DFT results

| compound | space group | case | method | remark | result |
|---|---|---|---|---|---|
| P on N's site beside a vacancy of N in free-standing monolayer h-BN | - | - | rev-vdW-DF2 | depends on the cell's size; not checked against measurements | pairing energy (neutral defects, positive if bound) 1.15 eV |
| W-site Nb next to a S-site P in an unsupported 2H-WS2 monolayer | - | - | r2SCAN+rVV10 | not checked against measurements | pairing energy (neutral defects, positive if bound) 0.00 eV |
| vanadium on Mo's site beside O on Se's site in free-standing monolayer 2H-MoSe2 | - | - | DFT-HSE06 | not checked against measurements | pairing energy (neutral defects, positive if bound) 0.25 eV |
| WSi2 | I4/mmm, tetragonal | W–Si vacancy pair | RPBE | not checked against measurements; uses lower magnetic states in which it wasn't relaxed; may not be converged with the cell's size | pairing energy (Si vacancy and W vacancy, positive if bound) 0.32 eV |
| vacancy of Sn beside an adatom of H in free-standing monolayer 1T-SnS2 | - | - | r2SCAN+rVV10 | not checked against measurements | pairing energy (neutral defects, positive if bound) 1.46 eV |
| Ru on Mo's site beside an adatom of H in free-standing monolayer 2H-MoS2 | - | - | DFT-HSE06 | not checked against measurements | pairing energy (neutral defects, positive if bound) 1.37 eV |